DFT results

Crystal, Space group, Method, "Computed direct gap Eg,dir [eV]"
ZrSSe, P3m1, LDA, 1.144